formula  symmetry  case  functional  remark  result
a 3-atom Ti cluster on W(110), with half a layer of O in threefold hollows (2×1)  -  lowest form found, including any reaction with the surface  PBEsol  the same calculation in r2SCAN+rVV10 missed its lab check; may include a change of the surface itself; it reacts with the surface, and a lower structure may well be missing  binding energy per atom against isolated adatoms (positive if bound) 0.89 eV; energy per atom relative to the bulk metal -0.98 eV; binding energy per atom against free atoms (positive if bound) 6.80 eV
hydroxylated monoclinic HfO2(-111), with 2.3 terminal OH and 2.3 bridging OH per nm²  -  band of the Hf-O stretch of OH bonded to Hf (mixed with the torsion of OH bonded to Hf; one mode per cell) at the reacting site before the step O-H* + InMe3 → O-InMe2* + CH4, 1.3 nm² cell  PBEsol  such values missed their lab check in r2SCAN+rVV10  harmonic wavenumber 508 cm-1
an O vacancy in amorphous In-Ga oxide (In:Ga = 2:1)  -  mean over sites  DD-PBE0  a learned potential made the glass; not checked against measurements; some of its traps are shallow in r2SCAN, and may ionise in a larger cell; leaves out sites that trap nothing; at some sites another trap is over 1 eV lower  transition level below conduction band (+2/0) -0.16 eV
orthorhombic Al6Re  Cmcm, No. 63  0.2 at.% excess Al  RPBE + dilute-defect thermodynamics  the same calculation in r2SCAN missed its lab check on diffusion in compounds; a lower path may exist  effective activation energy at 300 °C of diffusion by the Re interstitial, formation plus migration (along a) 4.88 eV
wurtzite InN  P63mc  Sc on In's site, with the pure elements as reservoirs  r2SCAN with HSE06 band edges  an unsure finite-size correction; not checked against measurements  formation energy with Fermi level in mid gap -3.50 eV; most stable charge with Fermi level in mid gap 0.00 e
Sr/Sn co-doped zinc-blende AlN (25% Sr and 25% Sn, as fractions of cation sites)  -  stress-free, one quasi-random Al24Sr12Sn12N48 cell  PBEsol  not checked against measurements  energy relative to the wurtzite phase 85.7 meV per formula unit
α-cristobalite SiO2(101) with 4.9 single silanols per nm²  -  band of the O-H stretch of hydrogen-bonded OH bonded to Si (the lower in wavenumber of 2 such; one mode per cell) at the reacting site after the step O-H* + SiMe3(NEt2) → O-SiMe2(NEt2)* + CH4, 1.6 nm² cell  PBEsol  the product may have lower forms  mean length of the stretching bonds 1.074 Å
rutile titanium dioxide  P4_2/mnm, No. 136  vacancy-magnesium pair (Va_O–Mg_Ti), charge -1, spin 1/2, about C1 symmetry, nucleus: Ti with 6 O at 1.88 to 2.02 Å, 2.93 Å from the atom with the most spin  PBEsol on HSE06 geometries  not checked against measurements  quadrupole coupling eQVzz/h of ⁴⁷Ti 15.3 MHz
the aqueous cleavage of the Si-Si bond of SiH2(OH)-SiH3 (a cluster model of silicon) by water (helped by NH3)  -  3 further explicit waters, etchant at 1 mol/L, associative path  ωB97M-V/C-PCM//B3LYP-D4  this method missed its lab check; the change with temperature is unreliable  log10 of the Eyring rate per bond in s⁻¹ (80 °C, 1 mol/L of etchant) 3.6
m-zirconium dioxide  -  germanium-germanium pair (Ge_Zr–Ge_Zr), charge -2  r²SCAN  such values missed their lab check  initial-state O 1s binding-energy shift from the perfect crystal (one atom 3.1 Å from the defect's centre) -0.87 eV; initial-state O 1s binding-energy shift from the perfect crystal (one atom 3.3 Å from the defect's centre) -0.80 eV; initial-state O 1s binding-energy shift from the perfect crystal (one atom 3.4 Å from the defect's centre) -1.01 eV; initial-state O 1s binding-energy shift from the perfect crystal (one atom 3.7 Å from the defect's centre) -0.16 eV; initial-state O 1s binding-energy shift from the perfect crystal (one atom 3.8 Å from the defect's centre) 0.02 eV; initial-state O 1s binding-energy shift from the perfect crystal (one atom 3.9 Å from the defect's centre) -0.28 eV
a Si vacancy with added H near the interface of SiO2 on 4H-SiC(11-20)  -  2.3 Å into the 4H-SiC from interface 1  r²SCAN  one site in one model; the defect moves or rebonds away from this site; its rebonding leaves an atom further out short of a bond; the passivant doesn't stay bonded at the defect; its depth differs with its charge; not checked against measurements  binding energy (positive if bound) relative to interstitial H 6.8 Å into the 4H-SiC (Fermi level at the VBM of 4H-SiC) 1.80 eV; binding energy (positive if bound) relative to interstitial H 6.8 Å into the 4H-SiC (Fermi level at mid-gap of 4H-SiC) 3.70 eV
amorphous LaAlO3 network  -  reaction Al-O + H2O → Al-OH + H-O of one molecule with one Al-O bond, lowest found in a search over such bonds  PBE0-D3(BJ) on r2SCAN+rVV10 geometries  barely checked against measurements; a learned potential made the glass; probably about 0.2 eV too low, to judge by coupled cluster on molecules; the search is unsure in glasses with a metal; the molecule may have easier ways to react; the attacked bond doesn't fully break; the energy may include a settling of the glass  transition-state energy (relative to the free gas and the empty glass) -0.39 eV